Calculated properties

Formula  Symmetry  Functional  Remark  Result
Ni-Mo compound NiMo2  Fm-3m, cubic  PET-OMat-S (machine-learned potential)  doubtful: the cell is unstable against strain in DFT  elastic stiffness constant C11 213.3 GPa; elastic stiffness constant C12 208.6 GPa; elastic stiffness constant C44 -54.22 GPa
titanium  Im-3m, cubic  PBEsol  doubtful: the cell is unstable against strain in DFT  elastic stiffness constant C11 100.4 GPa; elastic stiffness constant C12 119.6 GPa; elastic stiffness constant C44 40.15 GPa
AgLiB2Si2  P-3m1, trigonal  PET-OMat-S (machine-learned potential)  -  elastic stiffness constant C11 223.9 GPa; elastic stiffness constant C12 119.7 GPa; elastic stiffness constant C13 16.15 GPa; elastic stiffness constant C33 103.6 GPa; elastic stiffness constant C44 -86.77 GPa
Pt-Co-Ni compound PtCoNi6  R-3m, rhombohedral  PET-OMat-S (machine-learned potential)  -  elastic stiffness constant C11 320.8 GPa; elastic stiffness constant C12 163.1 GPa; elastic stiffness constant C13 112.8 GPa; elastic stiffness constant C33 377.2 GPa; elastic stiffness constant C44 10.35 GPa
tin mercury selenide Sn3HgSe4  R-3m, rhombohedral  MACE-MPA-0 (machine-learned potential)  -  elastic stiffness constant C11 60.06 GPa; elastic stiffness constant C12 45.14 GPa; elastic stiffness constant C13 41.17 GPa; elastic stiffness constant C33 62.07 GPa; elastic stiffness constant C44 -12.65 GPa
yttrium indium hafnium nitride Y2InHf2N5  R-3m, rhombohedral  SevenNet-l3i5 (machine-learned potential)  -  elastic stiffness constant C11 261.6 GPa; elastic stiffness constant C12 112.5 GPa; elastic stiffness constant C13 40.37 GPa; elastic stiffness constant C33 167.2 GPa; elastic stiffness constant C44 -30.55 GPa
BaNiSe2  R-3m  SevenNet-l3i5 (machine-learned potential)  -  elastic stiffness constant C11 20.45 GPa; elastic stiffness constant C12 120.4 GPa; elastic stiffness constant C13 50.26 GPa; elastic stiffness constant C33 72.01 GPa; elastic stiffness constant C44 20.68 GPa
B2 TiRh  Pm-3m  LDA  doubtful: the cell is unstable against strain in DFT  elastic stiffness constant C11 169.8 GPa; elastic stiffness constant C12 248.4 GPa; elastic stiffness constant C44 63.72 GPa
Li2O  Pn-3m  LDA  doubtful: the cell is unstable against strain in DFT  elastic stiffness constant C11 51.03 GPa; elastic stiffness constant C12 62.71 GPa; elastic stiffness constant C44 32.76 GPa
tin antimonide Sn3Sb4  P6_3/m, hexagonal  PBE  -  elastic stiffness constant C11 17.89 GPa; elastic stiffness constant C12 12.10 GPa; elastic stiffness constant C13 10.28 GPa; elastic stiffness constant C33 33.46 GPa; elastic stiffness constant C44 -4.80 GPa
K2AuPCl6  Fm-3m  PET-OMat-S (machine-learned potential)  -  elastic stiffness constant C11 17.77 GPa; elastic stiffness constant C12 34.79 GPa; elastic stiffness constant C44 5.64 GPa
CaMgPBr  R3m  MACE-MPA-0+D3(BJ) (machine-learned potential)  -  elastic stiffness constant C11 89.31 GPa; elastic stiffness constant C12 37.03 GPa; elastic stiffness constant C13 24.66 GPa; elastic stiffness constant C33 70.16 GPa; elastic stiffness constant C44 3.27 GPa
AuCl  Fm-3m  PBEsol  doubtful: the cell is unstable against strain in DFT  elastic stiffness constant C11 43.82 GPa; elastic stiffness constant C12 83.00 GPa; elastic stiffness constant C44 -4.39 GPa
Zn-Re-Ga compound Zn4ReGa  F-43m, cubic  MACE-MPA-0 (machine-learned potential)  -  elastic stiffness constant C11 198.4 GPa; elastic stiffness constant C12 113.4 GPa; elastic stiffness constant C44 -17.18 GPa
Ti-Ag-Al compound TiAgAl2  Fm-3m, cubic  EAM (force field)  -  elastic stiffness constant C11 77.74 GPa; elastic stiffness constant C12 81.79 GPa; elastic stiffness constant C44 43.68 GPa
bcc nickel  -  PBE  doubtful: the cell is unstable against strain in DFT  elastic stiffness constant C11 145.0 GPa; elastic stiffness constant C12 214.8 GPa; elastic stiffness constant C44 153.6 GPa